Calculations on the gas-phase dissociative ionization e⁻ + Si(NMe2)3(OH) → Si(NMe2)2(OH) + NMe2⁺ + 2 e⁻ with r2SCAN-D4//ωB97X-D3(BJ) (remark: not checked against measurements; a ground state's spin is unsure; the ion is taken intact, though it has a lower isomer) yield a thermodynamic threshold energy at 0 K of 12.48 eV.
Calculations on dissociative electron attachment to gas-phase Si(SiH₃)F₃ yielding Si(SiH₃)F₂⁻ + F with PBE0-D3(BJ)//ωB97X-D3(BJ) (remark: not checked against measurements) yield a thermodynamic threshold energy at 0 K of 4.70 eV.
With ωB97M-V//ωB97X-D3(BJ), we obtain for the gas-phase ion-pair formation e⁻ + PtCl4 → PtCl3⁺ + Cl⁻ + e⁻ (remark: not checked against measurements) a thermodynamic threshold energy at 0 K of 8.13 eV.
Calculations on the SiFClI⁺ + H + 2e⁻ channel in electron ionization of gaseous SiHFClI with CCSD(T)//ωB97X-D3(BJ) (remark: not checked against measurements) yield a thermodynamic threshold energy at 0 K of 11.67 eV.
Calculations on the gas-phase dissociative ionization e⁻ + SnEt3 → SnEt2 + C2H5⁺ + 2 e⁻ with r2SCAN-D4//ωB97X-D3(BJ) (remark: not checked against measurements) yield a thermodynamic threshold energy at 0 K of 9.74 eV.
With ωB97M-V//ωB97X-D3(BJ), we obtain for the gas-phase ion-pair process e⁻ + SnH(OH)₃ → SnH(OH)₂⁺ + OH⁻ + e⁻ (remark: not checked against measurements) a thermodynamic threshold energy at 0 K of 9.83 eV.
With r2SCAN-D4//ωB97X-D3(BJ), we obtain for the dissociative (e,2e) reaction of gas-phase Si(SiCl₃)Cl₂ leading to neutral Si(SiCl₃)Cl and the Cl⁺ ion (remark: not checked against measurements) a thermodynamic threshold energy at 0 K of 16.78 eV.
With B2GP-PLYP-D3(BJ)//ωB97X-D3(BJ), we obtain for the gas-phase dissociative ionization e⁻ + TiH2 → TiH + H⁺ + 2 e⁻ (remark: not checked against measurements) a thermodynamic threshold energy at 0 K of 16.23 eV.
Calculations on the gas-phase ion-pair formation e⁻ + HfCp2Me2 → HfCp2Me⁺ + CH3⁻ + e⁻ with B2GP-PLYP-D3(BJ)//ωB97X-D3(BJ) (remark: not checked against measurements) yield a thermodynamic threshold energy at 0 K of 8.52 eV.
With r2SCAN-D4//ωB97X-D3(BJ), we obtain for the dissociative (e,2e) reaction of gas-phase SeOBr leading to neutral SeBr and the O⁺ ion (remark: not checked against measurements) a thermodynamic threshold energy at 0 K of 17.81 eV.
With r2SCAN-D4//ωB97X-D3(BJ), we obtain for the gas-phase dissociative electron attachment e⁻ + ZrCpH3 → ZrH3⁻ + Cp (remark: not checked against measurements; a ground state's spin is unsure) a thermodynamic threshold energy at 0 K of 3.68 eV.
Calculations on ion-pair production in the gas phase (e + SO₂ → SO⁺ + O⁻ + e) with B2GP-PLYP-D3(BJ)//ωB97X-D3(BJ) (remark: not checked against measurements) yield a thermodynamic threshold energy at 0 K of 14.32 eV.